First-principles data

| formula | system | method | remark | in-plane surface stress τ in the direction of the 5.20 Å cell vector (positive in tension) [N/m] | surface stress f⊥ (perpendicular to the 5.20 Å cell edge, positive for tension) [N/m] | magnitude of the shear component of the surface stress along the 5.20 Å axis [N/m] |
|---|---|---|---|---|---|---|
| a free-standing (100) film of 4 cation layers cut from non-polar orthorhombic (Pbcn) HfO2 | indexed on a 4.9 × 5.7 × 5.2 Å cell, bare | r2SCAN+rVV10 | not checked against measurements | -3.97 | -0.76 | 0.00 |
| unsupported w-ZnO(11-20) film (P6_3mc, 3 cation layers) | bare surfaces | r2SCAN+rVV10 | not checked against measurements | -0.57 | 0.05 | 0.00 |
| free-standing (100) slab of tetragonal (P42/nmc) ZrO2 with 8 cation layers | Miller indices refer to a 3.6 × 3.6 × 5.2 Å cell, 1 O per 37 Å² cell on each surface replaced by 2 F each | r2SCAN+rVV10 | not checked against measurements; it may have no barrier to the lower form; only metastable | -0.89 | 2.11 | 0.70 |